{"compound": "Mn2FeCo", "space_group": "P4mm", "method": "r²SCAN", "maximum local magnetic moment [μ_B]": 3.41, "magnetization [T]": 0.65, "magnitude of the spin polarisation P at the Fermi energy [%]": 34}
{"compound": "CuAuO(SeO3)", "space_group": "P-1", "method": "r2SCAN+rVV10", "maximum local magnetic moment [μ_B]": 0.64, "magnetization [T]": 0.00, "E(lowest non-FM order) − E(FM) [meV per magnetic atom]": -4}
{"compound": "Li2Sc2TiGa2H4", "space_group": "I4/mmm", "method": "r²SCAN", "maximum local magnetic moment [μ_B]": 0.45, "magnetization [T]": 0.00, "magnitude of the spin polarisation P at the Fermi energy [%]": 0.00, "E(lowest non-FM order) − E(FM) [meV per magnetic atom]": -33}
{"compound": "Ni2MoSe5", "space_group": "P3m1", "method": "r2SCAN+rVV10", "maximum local magnetic moment [μ_B]": 0.64, "magnetization [T]": 0.01, "magnitude of the spin polarisation P at the Fermi energy [%]": 5}
{"compound": "CrGa4Ge", "space_group": "C2", "method": "r²SCAN", "maximum local magnetic moment [μ_B]": 1.99, "magnetization [T]": 0.00, "magnitude of the spin polarisation P at the Fermi energy [%]": 0.00, "E(lowest non-FM order) − E(FM) [meV per magnetic atom]": -13}
{"compound": "Mn2Os2O7", "space_group": "I4122", "method": "r2SCAN+U", "maximum local magnetic moment [μ_B]": 4.24, "magnetization [T]": 0.00, "E(lowest non-FM order) − E(FM) [meV per magnetic atom]": -124}
{"compound": "Ni3Sb2O8", "space_group": "Cm", "method": "r2SCAN+U", "maximum local magnetic moment [μ_B]": 1.65, "magnetization [T]": 0.00, "E(lowest non-FM order) − E(FM) [meV per magnetic atom]": -9}
{"compound": "Cu4(SO4)Te", "space_group": "P21/c", "method": "r2SCAN+rVV10", "remark": "the magnetic order is undecided", "maximum local magnetic moment [μ_B]": 0.40, "magnetization [T]": 0.04, "magnitude of the spin polarisation P at the Fermi energy [%]": 66, "E(lowest non-FM order) − E(FM) [meV per magnetic atom]": 0.0}